First-principles data

| Crystal | Space group | System | Method | Remark | Result |
|---|---|---|---|---|---|
| ZnO (P63mc) with F on 2.78% of the O sites (1.2×10²¹ cm⁻³) | - | periodic array of neutral dopants, at the undoped r2SCAN lattice, no spin-orbit coupling | HSE06 on r²SCAN geometries | not checked against measurements | E$_{F}$ relative to the CB edge 1.196 eV |
| clean (0001) facet of Ru | - | reaction [C6H17N2Si]* + Ru(tmm)(CO)3 → [C6H17N2Si]Ru(tmm)(CO)2* + CO (Ru(tmm)(CO)3 = tricarbonyl(trimethylenemethane)ruthenium) at a full inhibitor layer of bis(dimethylamino)dimethylsilane (bound by SiMe2(NMe2)2 → SiC6H17N2* + ½ H2; 1.9 per nm²), in-plane cell area 1.57 nm² | r²SCAN+rVV10 | not checked against measurements; an unconfirmed saddle | apparent barrier (transition state vs. separated reactants) 1.41 eV; ΔE‡ (from the adsorbed state) 1.92 eV |
| bixbyite Y$_{2}$O$_{3}$ | - | native oxygen interstitial (O$_{\mathrm{i}}$), charge +1, spin 1/2, about C1 symmetry, nucleus: O with 4 Y at 2.22 to 2.33 Å, 2.94 Å from the atom with the most spin | HSE06 hybrid DFT | - | PAW-sphere p spin population of the atom 0.017 electrons |
| rutile TiO2 with 1 Zr for Ti in 8 formula units | - | (001) film at 0% biaxial strain, space group C2/m, the ideal rutile cell's axes a ≤ b, single domain at 0 K and fixed strain | DFT (PBEsol) | the same calculation in r2SCAN+rVV10 missed its lab check; undoped rutile TiO2 comes out much too soft | lowest principal static dielectric constant 148; intermediate principal static dielectric constant 226; largest principal zero-frequency dielectric constant 329 |
| monoclinic HfO$_{2}$ | P2$_{1}$/c | nitrogen-aluminum pair (NO–AlHf), lowest-energy structure taken separately for each charge | r2SCAN meta-GGA | the supercell may bias an open shell's anisotropy; not checked against measurements | lowest principal value of the elastic dipole tensor for q = +3, E$_{F}$ = E$_{VBM}$ (positive = expansive) -4.2 eV; intermediate principal value of the elastic dipole tensor (positive = expansive) for charge state +3, Fermi level at the VBM 6.3 eV; largest eigenvalue of the defect force-dipole tensor at charge +3, with the Fermi level at the valence band edge (positive when the defect expands the lattice) 8.1 eV |
| F in fcc Rh (at the Σ3 (112)[1-10] STGB) | - | solute in place of Rh, solute density per area 1.41 nm⁻² | LAK + Landauer transport | the same calculation in r2SCAN missed its lab check on pure metals' clean boundaries; may not be converged | change in specific resistance relative to the clean grain boundary 0.066 fΩ m²; specific resistance (resistance × area) 0.414 fΩ m²; R̄ 49.1 %; Landauer conductance per unit cross-sectional area 1.187 ×10¹⁵ S/m² |
| amorphous InGaZnO$_{4}$ quenched at 270 K/ps | - | In atom (bonded to 5 O; 2.02 Å from the defect) at an O vacancy (charge +2; the missing O was bonded to 2 In and 1 Zn; nearest metals Zn at 2.0 Å, In at 2.0 Å, In at 2.6 Å, Ga at 3.1 Å and Ga at 3.2 Å) | HSE06 on r²SCAN geometries | such values missed their lab check, which had only other elements; a learned potential made the glass; the sign means little, as η is near 1 | nuclear quadrupole interaction constant C_Q(¹¹⁵In) -133 MHz |
| Ti6O | P-31m | r2SCAN structure | r2SCAN meta-GGA | - | Sharvin conductance per unit area through the (0001) plane 0.477 ×10¹⁵ S/m²; Sharvin conductance per unit area through the (10-10) plane 0.315 ×10¹⁵ S/m²; Sharvin conductance per unit area through the (11-20) plane 0.317 ×10¹⁵ S/m²; Sharvin conductance per unit area through the (10-11) plane 0.440 ×10¹⁵ S/m² |
| reaction Ti(CH3CH(CH3)O)(NH)* → Ti(CH3CH(CH3)O)* + NH* on N/Ti-terminated TiN(100) | - | - | rev-vdW-DF2 | this method missed its lab check | activation energy from the adsorbed reactant 2.85 eV |
| corundum (Al$_{2}$O$_{3}$) | - | hydrogen-fluorine pair (H$_{\mathrm{i}}$–F$_{\mathrm{O}}$), charge state -2, C1 symmetry | HSE06 at r²SCAN's lattice | - | length of the shortest H–Al bond at the defect center in a supercell of 80 lattice sites with single-k-point sampling 1.540 Å; length of the shortest F–Al bond at the defect center in a supercell of 80 lattice sites with single-k-point sampling 1.704 Å |
| bare W(110) | - | surface W atom (bonded to H and 10 W, and to Si of the adsorbate; 0.1 Å above the adsorbate-free surface's top heavy atom; one of 2 alike) beside the adsorbed product of the step SiH2Cl2 → SiH2Cl* + Cl*, coverage 0.88 per nm² | PBEsol ΔSCF on r²SCAN+rVV10 geometries | its lab check passed, but had no case like this; the product may have lower forms | E$_{B}$(W 4f7/2) (E$_{F}$ = 0, calibrated to one experimental line) 31.13 eV; W 4f7/2 BE shift from the substrate signal -0.26 eV |
| gas-phase reaction Al(N(CH3)2)2(dmap) → Al(N(CH3)2)2 + dmap | - | dmap: 1-dimethylamino-2-propoxide | a collision-limit estimate on PBE0-D3(BJ) with Lindemann falloff | not checked against measurements | log10 of an upper bound on the rate constant in s⁻¹ at 300 °C, in 100 Pa of N$_{2}$ -27.0 |
| (0001) surface of wurtzite CoO bearing 5.7 bridging OH groups per square nanometre, representing cobalt native oxide | - | reaction OH* + BuPO3H2 → O2P(OH)Bu* + H2O (BuPO3H2 = butylphosphonic acid), 1.40 nm² surface unit cell, gas-phase pressure of 10 Pa | transition-state theory on HSE06-D3(BJ)//r²SCAN+rVV10 | r2SCAN+rVV10 missed its lab check on sticking probabilities; an upper limit; no saddle was found; with estimated vibrations | log10 of net reaction events per site per second at 150 °C, disregarding competing reactions 4.3; log10 of net reaction events per site per second at 250 °C, disregarding competing reactions 4.3; log10 of net reaction events per site per second at 350 °C, disregarding competing reactions 4.3; log10 of net reaction events per site per second at 450 °C, disregarding competing reactions 4.2 |
| the aqueous cleavage of the Si-N bond of Si(NH2)3-NHBH2 (a cluster model of SiBN) by HF | - | 3 further explicit waters, etchant at 1 mol/L, associative path | ωB97M-V/SMD//B3LYP-D4 | this method missed its lab check; the change with temperature is unreliable; probably overstates the barrier, as another protonated group would leave first; ωB97M-V's Si-N barriers are far below those from measured etch rates | effective activation Gibbs energy at 80 °C (maximum rise above the lowest preceding minimum, reactants and off-path minima included) 95.4 kJ mol⁻¹; common logarithm of the transition-state theory (TST) rate per bond per second in 1 molar etchant at 80 °C -1.3 |
| aq. reaction producing CH$_{4}$ + Si(OH)(OSiH$_{3}$)$_{3}$ from Si(CH$_{3}$)(OSiH$_{3}$)$_{3}$ + H$_{2}$O | - | un-ionized molecules at 1 M in pure water, without explicit solvation | LC-ωPBE-D3(BJ)/SMD//B3LYP-D4 | checked against only a few measurements | G(products) − G(reactants) at 25 °C -89.6 kJ mol⁻¹ |
| the gas-phase reaction Al(CH3)2I → Al(CH3)I + CH3 | - | - | optB88-vdW//PBE0-D3(BJ) | not checked against measurements | ΔH$_{r}$(T = 298 K) 317.8 kJ mol⁻¹ |